α-cristobalite SiO2(101) with 4.9 single silanols per nm², reaction O-SiMe3* + H2O2 → O-SiMe2(OMe)* + H2O (oxidant's insertion; following O-H* + SiMe3(NMe2) → O-SiMe3* + HNMe2; the grafted Si is bonded to one O of the surface), 1.63 nm² cell by ωB97M-V//r2SCAN+rVV10 (remark: not checked against measurements) → reactant adsorption energy (negative if bound) -0.67 eV, overall reaction energy, from separated reactants to separated products -3.65 eV, energy of reaction from isolated reactants to isolated products, at the best site identified -3.85 eV, reaction energy from separated reactants to adsorbed products, before desorption -4.31 eV, product desorption energy 0.66 eV
SiC (4H polytype, (0001) surface, each top Si singly H-terminated), etch step (*C)3SiH + I(g) → (*C)3Si• + HI(g) (I• taking H), computational cell spanning 0.98 nm² in the surface plane by r2SCAN+rVV10 (remark: not checked against measurements; on the hexagonally stacked one of this polytype's two terraces; without the halogen atom's spin-orbit coupling) → E_ads of the reactant (negative if bound) -0.39 eV, energy of the separated products relative to the separated reactants 0.52 eV
monolayer h-BN, reaction Hf(NMe2)4 → Hf(NMe2)3* + NMe2* (dissociative adsorption), calculated in a cell of 1.35 square nanometers by HSE06-D3(BJ)//r2SCAN+rVV10 (remark: not checked against measurements) → E_ads before reaction (negative = bound) -0.68 eV, reaction energy (from the separated reactants to the product, at the best site found) 0.92 eV
bare β-Si3N4(0001), etch step *NH + HBr(g) → Br (on 1 Si) + *NH-H (HBr splitting its H-Br bond; once the site has reacted with 1 HBr), 1.50 nm² cell by HSE06-D3(BJ)//r2SCAN+rVV10 (remark: not checked against measurements; the surface is metastable, as it has a lower form) → E_ads of the reactant (negative if bound) -0.93 eV, product energy relative to the separated reactants -2.12 eV
dimerized silicon (100)-(2×1) with one Si–H bond per dimer atom, reaction Si-H* + SiHCl3 → Si-Cl* + SiH2Cl2 (ligand's swap with surface hydrogen), calculated in a cell of 1.18 square nanometers by RPBE//r2SCAN+rVV10 (remark: not checked against measurements) → E_ads before reaction (negative = bound) 0.25 eV, energy of the separated products relative to the separated reactants 0.06 eV, reaction energy from isolated reactants to adsorbed products (before desorption) 0.26 eV, gaseous product desorption energy -0.20 eV
HfF4(100) with an extra HfF4 formula unit, ligand transfer F* + BCl3 → Cl* + BFCl2, which hands Cl to the added Hf atom (originally bonded to 6 F), simulation cell with a 1.52 nm² cross-section parallel to the surface by ωB97M-V//r2SCAN+rVV10 (remark: not checked against measurements) → reactant adsorption energy before reaction (negative means binding) -0.94 eV, net reaction energy including product desorption, relative to the separated reactants -0.36 eV, reaction energy from the separated reactants to the adsorbed products, before desorption -0.68 eV, E_des of the gaseous product 0.32 eV
clean Si(001)-2×1, with its top layer of Ge, reaction AsH3(g) → AsH2* + H* (dissociative adsorption) at the two atoms of one dimer (bare Ge and bare Ge), 2.36 nm² cell by rev-vdW-DF2//r2SCAN+rVV10 (remark: not checked against measurements) → reactant adsorption energy (negative if bound) -0.68 eV, reaction energy from separated reactants to product -1.49 eV
amorphous InGaZnO4 with 6.9 OH per nm², reaction O-SnMe3* + H2O → O-SnMe2(OH)* + CH4 (co-reactant's ligand exchange; following O-H* + SnMe4 → O-SnMe3* + CH4; the grafted Sn is bonded to one O of the surface), 1.16 nm² cell by r2SCAN+rVV10 (remark: not checked against measurements; one patch of a glass that a learned potential made) → reactant adsorption energy (negative if bound) -0.86 eV, overall reaction energy, from separated reactants to separated products -0.93 eV, reaction energy from separated reactants to adsorbed products, before desorption -1.06 eV, product desorption energy 0.13 eV
hydroxylated monoclinic ZrO2(-111), with 2.3 terminal OH, 2.3 bridging OH and 2.3 H2O per nm², reaction O-H* + SiMe3(NMe2) → O-SiMe3* + HNMe2 (first ligand exchange), 1.33 nm² cell by HSE06-D3(BJ)//r2SCAN+rVV10 (remark: not checked against measurements) → E_ads before reaction (negative = bound) -0.93 eV, energy of the separated products relative to the separated reactants -0.81 eV, energy of reaction ΔEr at the most favourable site studied (reactants and products both separated) -1.04 eV, reaction energy from isolated reactants to adsorbed products (before desorption) -1.44 eV, gaseous product desorption energy 0.63 eV
chlorine-terminated Ge(111) surface, reaction Si2H6(g) + Cl* → SiH3* + SiH3Cl(g) (exchange with a surface group; the two bonds swap partners) at a surface Ge atom, cell cross-section 1.25 nm² parallel to the surface by rev-vdW-DF2//r2SCAN+rVV10 (remark: not checked against measurements) → reactant adsorption energy (negative if bound) -0.18 eV, overall reaction energy, from separated reactants to separated products -0.74 eV
hydroxylated MgO(111), with 13.1 bridging OH per nm², reaction O-H* + HfCl4 → O-HfCl3* + HCl (first ligand exchange), 0.91 nm² cell by r2SCAN+rVV10 (remark: not checked against measurements) → reactant adsorption energy (negative if bound) -2.52 eV, overall reaction energy, from separated reactants to separated products -2.04 eV, reaction energy from separated reactants to adsorbed products, before desorption -2.47 eV, product desorption energy 0.43 eV
hydroxylated α-Al2O3(0001), with 15.3 bridging OH per nm², reaction O-H* + SiMe3(NMe2) → O-SiMe3* + HNMe2 (first ligand exchange), 1.37 nm² cell by RPBE//r2SCAN+rVV10 (remark: not checked against measurements) → reactant adsorption energy (negative if bound) 0.29 eV, overall reaction energy, from separated reactants to separated products 0.33 eV
AlN(10-10) surface with one terminal Al-F bond per top-layer Al and one terminal N-H bond per top-layer N, etch step *AlF + *NH + HF(g) → *AlF-F + *NH-H (HF splitting its H-F bond over AlF and NH), computational cell spanning 0.93 nm² in the surface plane by HSE06-D3(BJ)//r2SCAN+rVV10 (remark: not checked against measurements) → E_ads of the reactant (negative if bound) -0.48 eV, product energy relative to the separated reactants 1.01 eV